According to RPBE, interstitial O at the Σ5 (310)[001] symmetric tilt grain boundary in fluorite CoSi2 (1.12 solute atoms per nm²) (remark: not checked against measurements; a lower structure may exist) has a segregation energy from the same sort of site in bulk CoSi2 (negative if bound) (most stable site) of -1.46 eV.